At the r2SCAN+U level, AcMn₂SnO₆ [#1] shows a splitting between the top valence band and the next same-spin band of 0.13 eV.